First-principles data

Within DFT-LDA, Co substituting for As (3-fold site) in As2Se3 in C2/m (1 in 12) (remark: doubtful: it includes the strain energy of another functional's geometry) is found to have a substitution energy of 0.58 eV.